First-principles data

We ran DD-PBE0 on HSE06 geometries on the complex formed by substitutional Bi and substitutional Au (Bi_{Si}–Au_{Si}) in silicon (charge -1, spin 1/2, about C1 symmetry, nucleus: Si with 4 Si at 2.36 to 2.37 Å, 3.81 Å from the atom with the most spin, mean of 2 alike) (remark: the isotropic part lacks core polarization) and found that its isotropic ²⁹Si hyperfine parameter A_iso is -24.9 MHz and its anisotropic part b of the silicon-29 hyperfine interaction (where A∥ = a + 2b) is -3.79 MHz.
We ran HSE on the complex formed by a Be atom occupying a Si lattice site and a B atom occupying a Si lattice site (Be_{Si}–B_{Si}) in 4H-silicon carbide (4H polytype, charge 0, spin 1/2, on the hexagonal site of Si and the hexagonal site of Si, about C1 symmetry, nucleus: Si with 4 C at 1.86 to 1.90 Å, 1.86 Å from the atom with the most spin) (remark: the cell is far too small for this state; the isotropic part lacks core polarization) and found that its isotropic ²⁹Si hyperfine parameter A_iso is 9.43 MHz and its anisotropic part b of the silicon-29 hyperfine interaction (where A∥ = a + 2b) is -0.11 MHz.